compound, space group, method, average electron effective mass [m_0]
rhombohedral Sc2SiGeS6, R3, rVV10, 1.41